DFT results

formula, system, method, remark, initial-state ΔBE(In 1s) vs. the In mean in the defect-free film [eV], "ΔEB(In 1s, initial state) with respect to the same site in the defect-free cell [eV]"
a-InGaZnO4 cooled at a rate of 270 × 10¹² K/s, "In atom (bonded to 5 O and 1 H; to 5 O without the defect; 1.88 Å from the defect) at interstitial H (charge -1; as H on metal; nearest metals Zn at 1.6 Å, In at 1.9 Å, Zn at 2.9 Å, In at 3.1 Å and Ga at 3.2 Å)", r2SCAN, "not checked against measurements; a learned potential made the glass; usually not the lowest form at this charge; without the cell's charged background, about 0.2 eV higher per unit of positive charge; with the core hole its sign may differ", 0.04, -0.34